First-principles data

| Crystal | System | Method | Remark | Result |
|---|---|---|---|---|
| rutile-phase TiO2 containing 1 Sc and 1 V in place of Ti atoms per 16 formula units | lowest in energy of the arrangements tried, relaxed to σij = 0, Cm space group | HSE06 on r2SCAN+rVV10 geometries | not checked against measurements | calculated band gap 3.09 eV |
| HfO2:(Al,Nb) in the polar Pca2₁ phase, on 6.25% and 6.25% of cation sites respectively | polar-phase (001) in-plane lattice, ε∥ = +2%, this phase in its lowest-energy epitaxial orientation, single quasirandom Hf28Al2Nb2O64 supercell | r²SCAN | not checked against measurements | calculated band gap (counting any defect levels) 3.68 eV |